At the PBEsol level, the (010) surface plane of La2Mn2CGe2 in C2/m, no. 12 (4.1 Å film) shows a mean NN distance of 2.171 Å, an extent of the slab's atomic coordinates along the surface normal of 2.132 Å and a minimum nearest-neighbour distance of 1.811 Å.

At the PBEsol level, the (110) surface plane of Y4ZnAl3 in P4/mmm, no. 123 (10.0 Å film) shows a DOS within ~0.2 eV of EF of 0.601 states/eV per atom.

At the PBEsol level, Cl_Se (site 2 of 2) in ordered ScSe0.75S0.25 in Cmmm, no. 65 (1 in 12) shows a DOS within ~0.4 eV of EF of 0.513 states/eV per atom.

At the LDA level, the (110) surface plane of Cs2NaTiBr6 in Fm-3m, no. 225 (15.4 Å film) shows a net magnetic moment μ of 0.10 μB per atom.